Simulation summary

ordered VPdGe0.5Si0.5 in No. 26 by AM05 (remark: doubtful: it includes the strain energy of another functional's geometry) -> formation energy -0.5 eV per atom
BaZn2P2 in P-3m1 by BEEF-vdW -> shear modulus (Hill average) 38.04 GPa, Young's modulus (Hill average) 93.40 GPa, elastic constant C11 110.2 GPa, elastic constant C12 23.98 GPa, elastic constant C13 31.21 GPa
Ag2CdGeS3Se in Cm by HSE06 -> elastic Debye temperature 219.9 K
CoRuMo in No. 38, -0.5% biaxial strain in the (001) plane by MACE-MPA-0 (machine-learned potential) -> volume 13 Å³ per atom
AlIn4NSb4 in No. 160 by r²SCAN -> density of states within about 0.2 eV of the Fermi level 0.126 states/eV per atom
MoTaSi2C4 in No. 156 by GGA-PBEsol -> volume 12 Å³ per atom
Al5AgTi4 in No. 123, +2.4% uniaxial strain along [001] by HSEsol -> calculated band gap 0.0 eV
PbIn2O4 in R-3m by r²SCAN (remark: doubtful: it includes the strain energy of another functional's geometry) -> formation energy -1.5 eV per atom